Simulation summary

* Sr5Cd3Sb3F7 (P3): HSE06 with spin-orbit coupling where it matters, averaged at 300 K, over all directions average effective mass of holes with the HSE06 hybrid functional 0.30 m0